{"compound": "amorphous InGaZnO_x (In/Ga/Zn molar ratio 5/1/6)", "system": "O atom (of a hydroxyl; neighbours In at 2.16 Å (which has 6 O), Zn at 2.16 Å (5 O), Zn at 2.18 Å (5 O); H at 0.966 Å; 0.97 Å from the defect) at interstitial H (charge +1; as a hydroxyl; nearest metals Zn at 2.6 Å, Zn at 2.6 Å, In at 2.6 Å, Zn at 2.8 Å and Zn at 2.8 Å)", "method": "r2SCAN ΔSCF", "remark": "a learned potential made the glass; includes a lasting rearrangement of the glass; without the cell's charged background, about 0.2 eV higher per unit of positive charge", "ΔBE(O 1s) relative to the O mean in the defect-free film [eV]": 1.22}
{"compound": "wurtzite ZnO", "space_group": "P63mc", "system": "Ga at the Zn position, defect charge +1, conc. 1E20 cm-3, w/o free-carrier scattering, directional avg.", "method": "r2SCAN + T-matrix and Boltzmann transport", "remark": "this method missed its lab check on dopants that give free carriers; the defect's scattering is probably a little low", "lattice thermal conductivity reduction at 300 K [%]": 8.2, "extra thermal resistivity at T = 300 K [m K/kW]": 1.9}
{"compound": "bare W(110)", "system": "N atom (in NH; bonded to H, and to 3 W of the surface) of reacted NH2 (split into NH (on W) and H (on W)), coverage 0.88 per nm²", "method": "r2SCAN ΔSCF on r2SCAN+rVV10 geometries", "remark": "not checked against measurements; other products may be lower", "shift in N 1s core ionisation energy (binding energy plus adsorbate-free surface work function) relative to nitrogen attached to 3 H in NH3 gas [eV]": -3.17, "initial-state contribution to ΔCEBE(N 1s) w.r.t. N bonded to 3 H in an isolated NH3 molecule, with the work function φ of the adsorbate-free slab added [eV]": 1.89, "core-hole relaxation component of the nitrogen 1s binding energy shift relative to N bonded to 3 H in an isolated NH3 molecule, vacuum-aligned by adding the work function of the adsorbate-free slab [eV]": -5.06}
{"compound": "beta-Si3N4", "space_group": "P63/m", "system": "complex of O at the N position and Mg at the Si position, charge +1, spin 1, on the N site with 3 Si at a mean 1.74 Å, about C1 symmetry, nucleus: N with 3 Si at 1.74 to 1.77 Å, 2.84 Å from the atom with the most spin", "method": "PBEsol on HSE06 geometries", "a_iso(¹⁴N) [MHz]": 2.61, "¹⁴N dipolar HFCC A_dip (A∥ = A_iso + 2A_dip) [MHz]": 3.19, "¹⁴N quadrupole coupling constant e²qQ/h [MHz]": -1.08, "spin-up minus spin-down electron count in the atom's Voronoi cell [electrons]": 0.121}
{"compound": "SiGe (space group F-43m) doped with 7.3×10²⁰ cm⁻³ Ga occupying 3.12% of the Si sublattice", "system": "ordered alloy, periodic dopants in charge state q = 0, undoped lattice parameters from r2SCAN, w/o SOC", "method": "HSE06 on r2SCAN geometries", "remark": "not checked against measurements", "band velocity renormalization v/v_undoped at the Fermi surface (corrected for Brillouin-zone folding)": 1.01, "Bloch character of the unfolded band at the Fermi energy [%]": 92, "projection of the band onto Ga atoms at the Fermi surface [%]": 4.3, "projection of the pristine host band onto the atom the dopant replaces, at the Fermi surface [%]": 1.3}
{"compound": "TaHCp adsorbed on Si-terminated TaSi2(10-12)", "method": "rev-vdW-DF2", "adsorbate net charge from Bader charge analysis [e]": 0.44, "adsorption-induced work function change at a coverage of one adsorbate per 1.53 nm² [eV]": -0.76, "harmonic ν_max of the adsorbate [cm-1]": 3161}
{"compound": "the gas-phase dissociation nOctSH → CH2CH2CH2CH2CH2CH2SH + C2H5", "system": "parent molecule: 1-octanethiol", "method": "B2GP-PLYP-D3(BJ)//ωB97X-D3(BJ)", "remark": "not checked against measurements", "bond dissociation energy D_0 [eV]": 3.64}
{"compound": "Ru at the Σ11 (113)[1-10] symmetric tilt grain boundary in fcc Cu", "system": "sitting substitutionally on Cu positions, solute excess counted as 3.14 solute atoms per nm²", "method": "DFT (r2SCAN)", "remark": "the solute's site lies off the boundary plane", "closest Ru-Cu approach [Å]": 2.55, "QTAIM (Bader) atomic charge of the Ru solute [e]": -0.23, "GB expansion along the plane normal, referenced to the clean GB [Å]": 0.01}
{"compound": "OH-terminated α-cristobalite SiO2(101) with 4.9 single Si-OH groups per nm²", "system": "band of the antisymmetric C-H stretch of CH2 bonded to two C (mixed with the antisymmetric C-H stretch of CH3 bonded to C; one mode per cell) at the reacting site after the step O-H* + Si(nPr)(OMe)3 → O-Si(nPr)(OMe)2* + MeOH, slab model with a cell area of 1.6 nm²", "method": "r2SCAN+rVV10", "remark": "the product may have lower forms", "mean bond distance of the stretching bonds [Å]": 1.095, "interatomic force constant along the bond axis, from the Cartesian Hessian [eV/Å²]": 29.2, "weight of the assigned motion in the band [%]": 58}
{"compound": "bare NiAl(110)", "system": "etch step NF3(g) → F (on 1 Al) + 2 F (each on 2 Al) + N (on 2 Al and 2 Ni) (NF3 breaking its N-F bond), 0.92 nm² cell", "method": "r2SCAN+rVV10", "zero-point energy correction to the activation barrier, relative to the adsorbed state [eV]": -0.04, "zero-point contribution to the energy of the transition state above the separated reactants [eV]": -0.04, "change in zero-point energy on adsorption, before reaction [eV]": 0, "zero-point energy correction to the reaction energy, from separated reactants to product [eV]": -0.01}
{"compound": "TaN", "space_group": "P-6m2", "system": "free-standing 1.01 nm thick (0001) film, 7 atomic layers, Ta-terminated on both sides, T = 300 K, transport along [1-100]", "method": "PBEsol on rescaled r2SCAN geometries", "remark": "not checked against measurements; functionals differ widely on its moments", "ballistic conductance per unit width G/W [G₀/nm]": 8.61, "ballistic conductance per unit cross-sectional area [×10¹⁵ S/m²]": 0.664, "ballistic G/A as a fraction of the bulk value": 14.3, "relative conductivity σ/σ_bulk (constant-τ approximation, same τ for both)": 13.3}
{"compound": "Mg-doped polar orthorhombic ZrO2 (Pca2₁) with Mg on 3.12% of cation sites and charge-compensating vacancies on 1.56% of O sites", "system": "Zr31MgO63 SQS supercell, one configuration, matched to the polar phase's (001) plane at +1% biaxial strain, own lowest-energy orientation", "method": "r2SCAN+rVV10", "mean Bader charge on Mg atoms [e]": 1.77, "mean Bader charge on Zr atoms [e]": 2.69, "mean Bader charge on O atoms [e]": -1.35}
{"compound": "parallel heterobilayer of ZrSe2 on GaSe with AbbA CaB stacking", "system": "anion positions in capital letters, lowest plane first, strained to remove the lattice mismatch", "method": "rev-vdW-DF2", "remark": "not checked against measurements; sensitive to the choice of valence shells", "E_rel vs. AbbA BcA stacking [meV per unit cell]": 16.08, "van der Waals gap (distance between facing atomic planes) [Å]": 3.178}
{"compound": "AlCl3 adsorbed on bare rutile TiO2(110)", "system": "coverage 0.87 per nm², intact", "method": "ωB97M-V//r2SCAN+rVV10", "remark": "not checked against measurements; depends on the slab's thickness", "binding energy relative to ½ Al2Cl6 (negative = more stable than ½ Al2Cl6) [eV]": -1.94}
{"compound": "InGaZnO4 in the amorphous phase", "system": "O atom (neighbours Ga at 1.85 Å (which has 4 O), Ga at 1.86 Å (4 O), Zn at 2.00 Å (4 O); 2.83 Å from the defect) at an O vacancy (charge +2; the missing O was bonded to 1 In and 2 Ga; nearest metals In at 2.1 Å, Ga at 2.6 Å, Ga at 2.7 Å, Ga at 2.8 Å and Zn at 3.0 Å), smeared by 1 eV, energy axis anchored to the peak position measured for ZnO", "method": "r2SCAN with a full core hole", "remark": "not checked against measurements; a learned potential made the glass; includes a lasting rearrangement of the glass", "oxygen K-edge photoabsorption cross section at peak 1 of 3 [Mb]": 1.14, "cross section at the 2nd of 3 maxima in the O K-edge NEXAFS [Mb]": 0.58, "oxygen K-edge X-ray absorption cross section at peak 3 of 3 [Mb]": 0.38}
{"compound": "scission of surface-bound CH3C into surface-bound CH3 and a carbon adatom on the Al termination of RuAl(100)", "method": "optB88-vdW//rev-vdW-DF2", "remark": "the same calculation in rev-vdW-DF2 missed its lab check", "activation energy from the adsorbed reactant [eV]": 1.25}